Simulation summary

W2NiCuAl4 intermetallic (P4/mmm), niobium substituting for tungsten (Nb_W) (next to 8 Al and 4 Cu), doped with 12.5% niobium / PBEsol / density of electronic states g(E) within roughly 0.4 eV on either side of the Fermi level: 0.770 states/eV per atom
SrTiO2Se (P4mm), neutral titanium-on-strontium antisite (Ti_Sr), supercell size: 30 atoms, reference: pure elements / PBEsol / E_f: 1.43 eV